First-principles data

SrRuFeB₂ in I4̄m2 / SevenNet-l3i5 (machine-learned potential) / G_Hill 41.19 GPa / VRH-averaged elastic modulus E 106.6 GPa / elastic modulus C11 177.9 GPa / elastic modulus C12 49.45 GPa / elastic modulus C13 51.54 GPa / elastic modulus C33 126.3 GPa
B₂AsSb in R3m / PET-OMAD-S (machine-learned potential) / G_Hill 82.59 GPa / VRH-averaged elastic modulus E 199.3 GPa / elastic modulus C11 228.9 GPa / elastic modulus C12 57.40 GPa / elastic modulus C13 47.83 GPa / elastic modulus C33 256.0 GPa
CrMoAu10 in C2/m / PET-OMat-S (machine-learned potential) / G_Hill 32.30 GPa / VRH-averaged elastic modulus E 87.20 GPa / highest zone-center phonon frequency of the computed cell 178.3 cm-1 / ΔH_mix relative to CrAu₅ (C2/m) and MoAu₅ (C2/m) 7.009 meV atom⁻¹ / Poisson's ratio (Voigt–Reuss–Hill average) 0.350 / longitudinal wave velocity of the polycrystalline aggregate 2.875 km/s
ScInAu₂O₆ in P2/m / SevenNet-0 (machine-learned potential) / G_Hill 39.50 GPa / VRH-averaged elastic modulus E 106.5 GPa / Poisson's ratio (Voigt–Reuss–Hill average) 0.348 / longitudinal wave velocity of the polycrystalline aggregate 4.610 km/s / isotropic aggregate VS 2.228 km/s / elastic-constant Debye temperature TD 312.7 K
V₂CrMoPt₈ in Fmmm / MACE-MPA-0 (machine-learned potential) (remark: not the ground state) / G_Hill 112.2 GPa / VRH-averaged elastic modulus E 293.7 GPa / highest zone-center phonon frequency of the computed cell 212.3 cm-1 / ΔH_mix relative to VMoPt₄ (Pmmm) and VCrPt₄ (Pmmm) -7.107 meV atom⁻¹ / Poisson's ratio (Voigt–Reuss–Hill average) 0.309 / longitudinal wave velocity of the polycrystalline aggregate 4.912 km/s
RbGaO₂ in I4̄2d / MACE-MPA-0 (machine-learned potential) / G_Hill 26.72 GPa / VRH-averaged elastic modulus E 69.94 GPa / elastic modulus C11 120.3 GPa / elastic modulus C12 34.69 GPa / elastic modulus C13 49.45 GPa / elastic modulus C33 62.80 GPa
InGa₅B₂As₈ in R3m / MACE-MPA-0 (machine-learned potential) / G_Hill 31.23 GPa / VRH-averaged elastic modulus E 81.28 GPa / elastic modulus C11 113.8 GPa / elastic modulus C12 49.65 GPa / elastic modulus C13 38.72 GPa / elastic modulus C33 132.8 GPa
GaAl2As2Bi in I-4m2 / PBEsol / G_Hill 32.61 GPa / VRH-averaged elastic modulus E 82.64 GPa / elastic modulus C11 111.1 GPa / elastic modulus C12 22.27 GPa / elastic modulus C13 43.79 GPa
Mg3CdSSeTe2 in Cm / PET-MAD-S 1.6 (machine-learned potential) / G_Hill 16.01 GPa / VRH-averaged elastic modulus E 42.80 GPa / Poisson's ratio (Voigt–Reuss–Hill average) 0.337 / longitudinal wave velocity of the polycrystalline aggregate 4.078 km/s / isotropic aggregate VS 2.023 km/s / elastic-constant Debye temperature TD 219.3 K
Pb₅S₂Se₃ in I4/mmm / PBEsol / G_Hill 31.04 GPa / VRH-averaged elastic modulus E 78.59 GPa / elastic modulus C11 95.62 GPa / elastic modulus C12 58.70 GPa / elastic modulus C13 13.25 GPa
RbLiSe in P4/nmm, lattice fixed to that of KLiSe / LDA / G_Hill 15.37 GPa / VRH-averaged elastic modulus E 41.11 GPa / elastic modulus C11 70.74 GPa / elastic modulus C12 21.15 GPa / elastic modulus C13 31.44 GPa
cristobalite-type BPO4 in I-4, at 4 GPa / PET-OMAD-S (machine-learned potential) / G_Hill 62.66 GPa / VRH-averaged elastic modulus E 144.4 GPa / elastic modulus C11 154.4 GPa / elastic modulus C12 -26.46 GPa / elastic modulus C13 59.91 GPa / elastic modulus C33 176.6 GPa
SrAgO₂ in P4/mmm / PET-OMAD-S (machine-learned potential) / G_Hill 47.16 GPa / VRH-averaged elastic modulus E 122.1 GPa / elastic modulus C11 263.1 GPa / elastic modulus C12 113.2 GPa / elastic modulus C13 30.81 GPa / elastic modulus C33 119.3 GPa
NbVSe₅ in C2 / PET-OMat-S (machine-learned potential) / G_Hill 26.23 GPa / VRH-averaged elastic modulus E 66.47 GPa / highest zone-center phonon frequency of the computed cell 255.8 cm-1 / Poisson's ratio (Voigt–Reuss–Hill average) 0.267 / longitudinal wave velocity of the polycrystalline aggregate 3.833 km/s / isotropic aggregate VS 2.160 km/s
Ga₄TeS₃Se₂ in Cm / PET-OMat-S (machine-learned potential) / G_Hill 15.79 GPa / VRH-averaged elastic modulus E 38.95 GPa / highest zone-center phonon frequency of the computed cell 342.7 cm-1 / Poisson's ratio (Voigt–Reuss–Hill average) 0.234 / longitudinal wave velocity of the polycrystalline aggregate 3.417 km/s / isotropic aggregate VS 2.015 km/s
CdPbO₃ in R3̄ / SevenNet-0 (machine-learned potential) / G_Hill 33.82 GPa / VRH-averaged elastic modulus E 91.83 GPa / elastic modulus C11 185.9 GPa / elastic modulus C12 106.1 GPa / elastic modulus C13 72.14 GPa / elastic modulus C33 127.2 GPa
NbAu in Cmme / MACE-MPA-0 (machine-learned potential) / G_Hill 24.63 GPa / VRH-averaged elastic modulus E 70.19 GPa / Poisson's ratio (Voigt–Reuss–Hill average) 0.425 / longitudinal wave velocity of the polycrystalline aggregate 3.758 km/s / isotropic aggregate VS 1.356 km/s / elastic-constant Debye temperature TD 175.1 K
TiIrCuAl₆ in P4mm / PET-OMat-S (machine-learned potential) / G_Hill 47.14 GPa / VRH-averaged elastic modulus E 121.7 GPa / elastic modulus C11 182.4 GPa / elastic modulus C12 22.86 GPa / elastic modulus C13 76.28 GPa / elastic modulus C33 159.1 GPa
LuSbO₄ in Cmmm / PBEsol / G_Hill 84.29 GPa / VRH-averaged elastic modulus E 218.4 GPa / Poisson's ratio (Voigt–Reuss–Hill average) 0.295 / longitudinal wave velocity of the polycrystalline aggregate 6.120 km/s / isotropic aggregate VS 3.298 km/s
KNa₃Cu₂As₂ in Pm / PET-OMat-S (machine-learned potential) / G_Hill 13.88 GPa / VRH-averaged elastic modulus E 35.62 GPa / highest zone-center phonon frequency of the computed cell 278.3 cm-1 / ΔH_mix relative to Na₂CuAs (Cmcm) and K₂CuAs (Cmcm) 21.41 meV atom⁻¹ / Poisson's ratio (Voigt–Reuss–Hill average) 0.283 / longitudinal wave velocity of the polycrystalline aggregate 3.650 km/s
Cu₆MgAl in Fm3̄m / EAM (force field) / G_Hill 21.49 GPa / VRH-averaged elastic modulus E 60.45 GPa / elastic modulus C11 117.7 GPa / elastic modulus C12 102.1 GPa / elastic modulus C44 41.13 GPa / Poisson's ratio (Voigt–Reuss–Hill average) 0.406
MgTe in R3m / PET-OMAD-S (machine-learned potential) / G_Hill 10.76 GPa / VRH-averaged elastic modulus E 29.48 GPa / energy relative to zinc blende -0.88 meV atom⁻¹ / Poisson's ratio (Voigt–Reuss–Hill average) 0.369 / longitudinal wave velocity of the polycrystalline aggregate 3.708 km/s / isotropic aggregate VS 1.687 km/s
Si₂CSn in Fmm2 / PET-MAD-S 1.6 (machine-learned potential) / G_Hill 52.15 GPa / VRH-averaged elastic modulus E 133.2 GPa / Poisson's ratio (Voigt–Reuss–Hill average) 0.277 / longitudinal wave velocity of the polycrystalline aggregate 6.358 km/s / isotropic aggregate VS 3.529 km/s / elastic-constant Debye temperature TD 442.2 K
beta-Bi₂Pd / PET-OMAD-S (machine-learned potential) / G_Hill 14.35 GPa / VRH-averaged elastic modulus E 39.61 GPa / elastic modulus C11 89.38 GPa / elastic modulus C12 51.77 GPa / elastic modulus C13 38.67 GPa / elastic modulus C33 69.03 GPa
HfTa₃CN₃ in Pm3̄m / PET-OMAD-S (machine-learned potential) / G_Hill 151.7 GPa / VRH-averaged elastic modulus E 390.3 GPa / elastic modulus C11 667.1 GPa / elastic modulus C12 123.7 GPa / elastic modulus C44 100.5 GPa / Poisson's ratio (Voigt–Reuss–Hill average) 0.287
LaLu₂Cu in P4mm / SevenNet-l3i5 (machine-learned potential) / G_Hill 16.79 GPa / VRH-averaged elastic modulus E 45.14 GPa / elastic modulus C11 75.08 GPa / elastic modulus C12 33.67 GPa / elastic modulus C13 37.74 GPa / elastic modulus C33 66.60 GPa
Sr2Mg4Pt2SnPb in Amm2 / PET-MAD-S 1.6 (machine-learned potential) / G_Hill 20.48 GPa / VRH-averaged elastic modulus E 54.42 GPa / highest zone-center phonon frequency of the computed cell 273.8 cm-1 / ΔH_mix relative to SrMg₂PtSn (I4mm) and SrMg₂PtPb (I4mm) 0.451 meV atom⁻¹ / Poisson's ratio (Voigt–Reuss–Hill average) 0.328 / longitudinal wave velocity of the polycrystalline aggregate 3.491 km/s
LaHS₂ in P2₁/m / PET-MAD-S 1.6 (machine-learned potential) (remark: doubtful: the cell is unstable against strain in DFT) / G_Hill 12.39 GPa / VRH-averaged elastic modulus E 33.88 GPa / Poisson's ratio (Voigt–Reuss–Hill average) 0.368 / longitudinal wave velocity of the polycrystalline aggregate 3.950 km/s / isotropic aggregate VS 1.808 km/s / elastic-constant Debye temperature TD 215.3 K
InSb₃STe₂Se₃ in Cm / PET-OMAD-S+D3(BJ) (machine-learned potential) / G_Hill 20.82 GPa / VRH-averaged elastic modulus E 55.00 GPa / highest zone-center phonon frequency of the computed cell 200.3 cm-1 / ΔH_mix relative to InSb₃STe₅ (Cm) and InSb₃SSe₅ (Cm) -4.862 meV atom⁻¹ / Poisson's ratio (Voigt–Reuss–Hill average) 0.321
AuGe₂SiP₄ in Fmm2 / SevenNet-0 (machine-learned potential) (remark: doubtful: the cell is unstable against strain in DFT) / G_Hill 10.81 GPa / VRH-averaged elastic modulus E 30.52 GPa / Poisson's ratio (Voigt–Reuss–Hill average) 0.412 / longitudinal wave velocity of the polycrystalline aggregate 3.851 km/s / isotropic aggregate VS 1.489 km/s / elastic-constant Debye temperature TD 182.1 K
ZrRuZn in P-62m / PET-OMat-S (machine-learned potential) / G_Hill 44.90 GPa / VRH-averaged elastic modulus E 122.2 GPa / elastic modulus C11 212.2 GPa / elastic modulus C12 142.0 GPa / elastic modulus C13 107.6 GPa / elastic modulus C33 187.3 GPa
La₃Y₃Zn₃AlSn₂ in Imm2 / MACE-MPA-0 (machine-learned potential) / G_Hill 19.06 GPa / VRH-averaged elastic modulus E 51.16 GPa / Poisson's ratio (Voigt–Reuss–Hill average) 0.342 / longitudinal wave velocity of the polycrystalline aggregate 3.640 km/s / isotropic aggregate VS 1.784 km/s / elastic-constant Debye temperature TD 200.3 K